We ran r²SCAN on the chlorine-on-oxygen substitutional defect in amorphous indium-gallium-zinc oxide (In:Ga:Zn molar ratio of 4:1:1) (remark: a learned potential made the glass; not checked against measurements; the sites that gave a value needn't be typical) and found that its SD over sites of the energy of incorporation from ½Cl₂ into an existing oxygen vacancy (charge +2 before, +1 after, Fermi level at the conduction band edge) is 0.61 eV.